Computed values

Task: estimate the MACE-MPA-0 (machine-learned potential) result for GaLuO3 in R3c.
Answer: Voigt–Reuss–Hill shear modulus 66.75 GPa, VRH-averaged elastic modulus E 174.6 GPa, elastic constant C11 285.3 GPa, elastic constant C12 149.4 GPa, elastic constant C13 89.07 GPa and elastic constant C33 189.3 GPa

Q: What does PBE give for MgCdZn₂O₄ in Pm, monoclinic?
A: The Voigt–Reuss–Hill shear modulus is 34.49 GPa and the VRH-averaged elastic modulus E is 94.00 GPa.

Task: estimate the PET-OMAD-S (machine-learned potential) result for In5N2P3 in Imm2.
Answer: Voigt–Reuss–Hill shear modulus 34.69 GPa and VRH-averaged elastic modulus E 91.11 GPa

Q: What does MACE-MPA-0 (machine-learned potential) give for Ni₃Sn₃Bi in Cm, monoclinic?
A: The Voigt–Reuss–Hill shear modulus is 39.99 GPa, the VRH-averaged elastic modulus E is 104.6 GPa, the ν_VRH is 0.308, the polycrystalline longitudinal sound velocity is 3.960 km/s, the speed of sound (shear waves, polycrystal) is 2.084 km/s and the θD from elastic constants is 259.6 K.

Task: estimate the PET-OMAD-S (machine-learned potential) result for Sc₂Al₃GaN₆ in Cm, monoclinic.
Answer: Voigt–Reuss–Hill shear modulus 151.3 GPa, VRH-averaged elastic modulus E 369.1 GPa, Γ-point frequency of the computational cell's topmost phonon branch 740.5 cm^-1, Sc₅GaN₆–Al₅GaN₆ mixing energy (C2/m endmembers as reference) 82.68 meV per atom, ν_VRH 0.220 and polycrystalline longitudinal sound velocity 9.442 km/s

Task: estimate the SevenNet-l3i5 (machine-learned potential) result for InGaSc2O6 in R3.
Answer: Voigt–Reuss–Hill shear modulus 68.10 GPa, VRH-averaged elastic modulus E 180.5 GPa, elastic constant C11 284.7 GPa, elastic constant C12 147.8 GPa, elastic constant C13 115.0 GPa and elastic constant C33 236.8 GPa

Q: What does PET-OMat-S+D3(BJ) (machine-learned potential) give for In3GaSb4 in P-43m?
A: The Voigt–Reuss–Hill shear modulus is 18.67 GPa, the VRH-averaged elastic modulus E is 49.03 GPa, the Γ-point frequency of the computational cell's topmost phonon branch is 192.5 cm^-1, the InSb–GaSb mixing energy (F4̄3m endmembers as reference) is 9.081 meV per atom, the ν_VRH is 0.313 and the estimated Vickers hardness (empirical correlation) is 2.820 GPa.

Q: What does PBEsol give for LaAgF₄ in R3̄m, rhombohedral?
A: The Voigt–Reuss–Hill shear modulus is 18.51 GPa, the VRH-averaged elastic modulus E is 50.45 GPa, the elastic constant C11 is 123.7 GPa, the elastic constant C12 is 56.57 GPa and the elastic constant C13 is 40.72 GPa.

Q: What does MACE-MPA-0 (machine-learned potential) give for Li₄Mg₄AsP₃ in P4̄3m, cubic?
A: The Voigt–Reuss–Hill shear modulus is 37.87 GPa, the VRH-averaged elastic modulus E is 93.57 GPa, the Γ-point frequency of the computational cell's topmost phonon branch is 380.3 cm^-1, the LiMgP–LiMgAs mixing energy (F4̄3m endmembers as reference) is 7.967 meV per atom, the ν_VRH is 0.235 and the polycrystalline longitudinal sound velocity is 7.053 km/s.

Q: What does MACE-MPA-0 (machine-learned potential) give for ordered Na₁.₇₅Li₀.₂₅Se in P4̄3m, cubic?
A: The Voigt–Reuss–Hill shear modulus is 15.66 GPa, the VRH-averaged elastic modulus E is 39.63 GPa, the Γ-point frequency of the computational cell's topmost phonon branch is 233.2 cm^-1, the Li₂Se–Na₂Se mixing energy (Fm3̄m endmembers as reference) is 18.01 meV per atom, the ν_VRH is 0.266 and the polycrystalline longitudinal sound velocity is 4.353 km/s.

Q: What does MACE-MPA-0 (machine-learned potential) give for LaAlTa₂O₈ in Cm, monoclinic?
A: The Voigt–Reuss–Hill shear modulus is 24.57 GPa, the VRH-averaged elastic modulus E is 69.12 GPa, the Γ-point frequency of the computational cell's topmost phonon branch is 881.0 cm^-1, the ν_VRH is 0.407, the polycrystalline longitudinal sound velocity is 5.048 km/s and the speed of sound (shear waves, polycrystal) is 2.003 km/s.

Q: What does MACE-MPA-0 (machine-learned potential) give for InGa4Sb5 in Cm?
A: The Voigt–Reuss–Hill shear modulus is 23.73 GPa and the VRH-averaged elastic modulus E is 60.97 GPa.